DFT results

compound, symmetry, functional, calculated direct gap Eg^dir [eV], calculated band gap with SOC [eV]
Li2Ga2SiTe2S4, I-42d, HSE06, 3.41, 3.30